First-principles data

An O atom (of a hydroxyl; neighbours Ga at 1.90 Å (which has 4 O), In at 2.26 Å (5 O); H at 0.975 Å; 0.97 Å from the defect) at interstitial H (charge -1; as a hydroxyl; nearest metals Ga at 2.3 Å, Ga at 2.8 Å, In at 2.9 Å, Zn at 2.9 Å and In at 3.3 Å) in amorphous In-Ga-Zn oxide (In:Ga:Zn = 2:2:1) was studied in LAK ΔSCF on r2SCAN geometries (remark: a learned potential made the glass; metals trap two of the electrons, and in HSE06 such forms are almost never as stable as charge +1; includes a lasting rearrangement of the glass; without the cell's charged background, about 0.2 eV higher per unit of positive charge), where its ΔBE(O 1s) relative to the O mean in the defect-free film equals 1.11 eV.

The N primary knock-on atom (PKA) in AlN (aluminum nitride) (P6_3mc) (wurtzite phase, primary knock-on atom with 4 Al nearest neighbors, 192-atom simulation cell, T = 0 K, initial velocity ~3° from antiparallel to the vector to one of them, 68° from the vector to a nearest neighbor and 106° from the c-axis, aimed 1.4 Å wide of the N atom 4.1 Å ahead, one 22.6 eV recoil event) was studied in r2SCAN molecular dynamics, where its ΔE_pot at 26.63 fs (relative to the pristine crystal) equals 14.78 eV, its ΔE_pot at 38.9 fs (relative to the pristine crystal) equals 15.82 eV, its ΔE_pot at 58.54 fs (relative to the pristine crystal) equals 17.41 eV, its ΔE_pot at 89.65 fs (relative to the pristine crystal) equals 17.53 eV, its ΔE_pot at 129.98 fs (relative to the pristine crystal) equals 15.63 eV and its ΔE_pot at 195.15 fs (relative to the pristine crystal) equals 15.08 eV.

Within r2SCAN with a full core hole, an O atom (neighbours Ga at 1.85 Å (which has 4 O), Zn at 1.93 Å (4 O), In at 2.11 Å (5 O), Zn at 2.41 Å (5 O)) in InGaZnO4 (amorphous, low density, 5.53 g/cm³) (pristine structure from quench run 2, 1 eV line broadening, absolute energy scale set by the measured peak of ZnO) (remark: not checked against measurements; a learned potential made the glass) is found to have an O K-edge XAS peak cross-section (1st of 3 peaks) of 0.77 Mb, a peak absorption cross section at the oxygen K edge (2nd peak out of 3) of 0.92 Mb and an oxygen K-edge X-ray absorption cross section at peak 3 of 3 of 0.89 Mb.

The initial uptake of tricarbonyl(2,3-dimethylbutadiene)ruthenium after the inhibitor butanethiol (100 Pa; a full layer wherever it stays) on Cu(111) (bare) versus SiOCH, represented by methylated amorphous SiO2 with 2.8 Si–CH3 and 1.4 OH per nm² (under 10 Pa of precursor) was studied in transition-state theory on optB88-vdW//r2SCAN+rVV10 (no better than guessing on published processes) (remark: r2SCAN+rVV10 missed its lab check on sticking probabilities; first steps on ideal surfaces, not a film's selectivity; one patch of a glass that a learned potential made; the slab may have a lower form; this approach missed its lab check on selectivity; uptake on Cu(111) is rough; uptake on SiOCH may be too low), where its log10 of the Cu(111)/SiOCH uptake rate ratio at 150 °C equals -43.6.

C at a subsurface interstitial site of Si-terminated NiSi2(111) (2.0 C atoms/nm², lowest-energy site 2.58–5.16 Å below the surface) was studied in rev-vdW-DF2 (remark: a whole plane shifted sideways, so it may depend on the slab's size), where its maximum atomic displacement d_max in the host equals 0.68 Å and its host-lattice strain energy equals 1.96 eV.

Within ωB97M-V//ωB97X-D3(BJ), the gas-phase dissociative electron attachment e⁻ + IrMe3 → IrMe2⁻ + CH3 (remark: not checked against measurements; a ground state's spin is unsure) is found to have a thermodynamic threshold energy at 0 K of 1.74 eV.

Within rev-vdW-DF2, H loss from cyclo[C(CH)CHCHCHCH]* to the surface, giving cyclo[C(C)CHCHCHCH]* + H*, on Ir(211) is found to have a C-H separation at the saddle point for the dissociating bond of 1.46 Å, a ν_imag of the transition state (magnitude, slab frozen) of 799 1/cm, a net atomic Bader charges summed over the adsorbate in the transition state of -0.45 e and a zero-point energy contribution to the forward activation barrier of -0.15 eV.

Within RPBE//r2SCAN+rVV10, the reaction SiHCl(g) → SiHCl* (addition to dangling bonds; one Si atom bonds to the bare site) at a bare Si atom on otherwise H-terminated 4H-SiC(11-20) (H on an adjacent C, 1.07 nm² surface cell) (remark: not checked against measurements) is found to have a reaction energy ΔE, separated reactants → product of -1.56 eV.